crystal & case & functional & breaking Ir-C bond distance at the TS [Å] & modulus of the imaginary harmonic frequency of the transition structure on a rigid slab [cm⁻¹] & net Bader charge of the adsorbate at the transition state [e] & zero-point vibrational energy correction to the forward reaction barrier [eV] \\
\hline
reaction Ir(EtCp)(chd)* → Ir(EtCp)* + chd* on Ir(211) precovered with 1.6 (EtCp) per nm² & 1.82 nm² cell, chd: 1,3-cyclohexadiene & rev-vdW-DF2 & 3.06 & 65 & -0.44 & -0.06 \\